Calculated properties

Crystal	System	Method	Remark	Segregation energy from the film's middle (negative if favorable) [eV per Be]
freestanding (10-10)-oriented film of wurtzite ZnO (P63mc, 6 cation layers thick)	2×1, bare, 1 Be for Zn per cell (34 Å²), dopants in the cation layer just beneath the outermost one	r²SCAN on r²SCAN+rVV10 geometries	the same calculation in r2SCAN+rVV10 missed its lab check	-0.046